With vdW-DF-cx, we obtain for CdF2I2K2 in No. 139 an atomic volume of 26.6 Å^3/atom.
With HSE06+D3, we obtain for Cd3S4Zn in No. 121 an atomic volume of 23.1 Å^3/atom.
Calculations on RhIr3Al4 in I4/mmm with r2SCAN meta-GGA yield an atomic volume of 13.4 Å^3/atom.
Calculations on Bi3BrO3S in No. 31 with r2SCAN+D4 yield an atomic volume of 19.1 Å^3/atom.